Calculated properties

| formula | system | method | remark | wave number (harmonic) [cm-1] |
|---|---|---|---|---|
| α-cristobalite SiO2(101) with 4.9 single silanols per nm² | gain peak (mostly the O-H stretch of hydrogen-bonded OH bonded to Hf) in the infrared difference spectrum (after less before, reacting groups only, field normal to the surface, 20 cm-1 line width) of the step O-Hf(C5H5)2Cl* + H2O → O-Hf(C5H5)2(OH)* + HCl (earlier: HfCp2Cl2 binds at O-H and loses Cl as HCl), 1.6 nm² cell | r2SCAN+rVV10 | such values missed their lab check in r2SCAN+rVV10; the product may have lower forms | 3704 |